Computed values

Compound; System; Theory; Remark; Result
Ti on the W site at the (112)[11̄0] symmetric tilt grain boundary in C11b WSi₂; areal solute density 1/0.82 nm⁻²; DFT (PBEsol); not checked against measurements; minimum segregation energy over all sites, relative to a substitutional site in bulk WSi₂ (negative if bound) -0.74 eV
phosphorus on W sites in the tetragonal WSi₂(110) / Ti-terminated TiN(111) coincidence interface; substituting at the W site of greatest compression, areal density one solute per 0.71 nm², 4:9 cell matching, rotation angle 0.2°, TiN in-plane strains of 1.2% and 0.4%; DFT (r2SCAN); "not checked against measurements; an idealized interface, with no sites tried inside the TiN"; bulk-to-segregation-site energy difference for the solute, substitutional in bulk WSi₂ as reference (negative = exothermic segregation) -0.52 eV